Calculated properties

compound	space group	case	method	remark	result
an isolated pair of neutral O and Sb atoms	-	lowest electronic state found	scalar-relativistic r2SCAN	-	E(HOMO) at a distance of 1.1 Å -3.62 eV; E(HOMO) at a distance of 1.2 Å -3.63 eV; E(HOMO) at a distance of 1.3 Å -3.76 eV; E(HOMO) at a distance of 1.4 Å -3.94 eV; E(HOMO) at a distance of 1.5 Å -4.16 eV; E(HOMO) at a distance of 1.6 Å -4.39 eV
Ni$_{12}$Lu$_{2}$As$_{7}$	P$\bar{6}$	structure optimized with r2SCAN	HSE	-	ρλ along the a axis at constant λ 45.0 ×10⁻¹⁶ Ω m²; ρλ along the c axis at constant λ 13.5 ×10⁻¹⁶ Ω m²; ρλ product (constant mean free path, from the direction-averaged conductivity) 25.3 ×10⁻¹⁶ Ω m²
amorphous InGaZnO_x (In/Ga/Zn molar ratio 1/1/2)	-	O atom (bonded to 2 In and 2 Zn at 1.91 to 2.27 Å), defect-free, melt-quenched sample 2	HSE06 on r2SCAN geometries	such values missed their lab check; a learned potential made the glass	nuclear quadrupole coupling constant C_Q of ¹⁷O 2.28 MHz
the aqueous cleavage of the Si-N bond of Si(NH2)3-N(CH3)2 (a cluster model of SiCN) by water (helped by H3PO4)	-	3 further explicit waters, etchant at 1 mol/L, associative path	ωB97M-V/C-PCM//B3LYP-D4	this method missed its lab check	Gibbs energy ΔG of the post-reactive complex relative to the reactants at infinite separation (25 °C) -131.8 kJ mol⁻¹
hydrogen-occupied oxygen vacancy (one H) in a-In-Ga-Zn-O, metal atomic ratio In:Ga:Zn = 3:1:1	-	q = -1, H–Ga = 1.59 Å, H–In = 2.15 Å, nearest O at 2.57 Å from H	r²SCAN	a learned potential made the glass; this method's wavenumbers just missed their lab check	highest harmonic vibrational frequency of H 1733 1/cm; Bader charge of H -0.44 e
a shorted capacitor of polar (Pca21) Hf0.5Zr0.5O2 (001) between Rh(110) electrodes	-	8 cation planes thick, ordered alloy, fcc Rh strained to fit the film, abrupt single-domain model, polarization counted from cubic fluorite, polarized from bottom to top, with one O moved from the film's outermost layer into the electrode at the bottom interface, one per 79 Å², neutral cell, planes counted from the interface that the polarization points away from	r2SCAN+rVV10	not checked against measurements; the moved atom left the layer that it was put in	out-of-plane polar cation–anion displacement in cation layer 2 0.31 Å; out-of-plane polar cation–anion displacement in cation layer 3 0.32 Å; out-of-plane polar cation–anion displacement in cation layer 4 0.32 Å; out-of-plane polar cation–anion displacement in cation layer 5 0.32 Å; out-of-plane polar cation–anion displacement in cation layer 6 0.33 Å; out-of-plane polar cation–anion displacement in cation layer 7 0.35 Å
TaCl$_{5}$ on clean amorphous InGaZnO$_{4}$	-	intact molecule, surface coverage 0.86 nm^-2	r2SCAN+rVV10	not checked against measurements; partly dissociated, with a bond stretched by over 18%; one small patch, and a learned potential made the glass; a bond of the surface opens	binding energy to the surface (negative if bound) -3.64 eV
clean W(110) surface	-	reaction [C2H5O]* + Mo(CO)6 → [C2H5O]Mo(CO)5* + CO at a full inhibitor layer of ethanol (bound by EtOH → C2H5O* + ½ H2; 6.7 per nm²), less one molecule per cell,, cell footprint 1.48 nm²	rev-vdW-DF2//r2SCAN+rVV10	not checked against measurements; from a constrained structure, not a true saddle; the reference layer relaxed to a lower form	apparent barrier (transition state vs. separated reactants) 3.82 eV; activation barrier relative to the adsorbed state 4.08 eV
gas-phase EI fragmentation C$_{2}$H$_{3}$Cl + e⁻ → [CHClCH]⁺ (rearrangement ion) + H + 2e⁻	-	parent molecule: chloroethylene	PBE0-D3(BJ)//ωB97X-D3(BJ)	-	thermochemical reaction threshold ΔE(0 K) 12.63 eV
the aqueous cleavage of the Si-N bond of SiCl(OH)2-NHSiH3 (a cluster model of nitride with leftover Cl) by water (helped by H3PO4)	-	3 further explicit waters, etchant at 1 mol/L, associative path	LC-ωPBE-D3(BJ)/SMD//B3LYP-D4	this method missed its lab check; ωB97M-V's Si-N barriers are far below those from measured etch rates	largest free energy barrier at 25 °C measured from the reactants or any preceding minimum 47.7 kJ mol⁻¹; log10 of the pseudo-first-order Eyring rate constant per bond in s⁻¹ at 25 °C and 1 mol/L etchant 4.4
bare r-TiO$_{2}$(110) (rutile phase)	-	C atom (in C2H6N; bonded to 3 H and N; one of 2 alike) of the adsorbed product of the step Hf(NMe2)4 → Hf(NMe2)3* + NMe2*, adsorbed at a surface density of 0.87 × 10¹⁴ per cm²	r2SCAN ΔSCF on r2SCAN+rVV10 geometries	its lab check passed, but had no case like this; the product may have lower forms	E$_{B}$(C 1s) (adsorbate-free surface E$_{vac}$ = 0, calibrated to one experimental line) 291.22 eV
gas-phase dissociation Ir(OMe)2⁻ → Ir(OMe)⁻ + OCH3	-	-	ωB97M-V//ωB97X-D3(BJ)	not checked against measurements; a ground state's spin is unsure	dissociation energy D_0 3.95 eV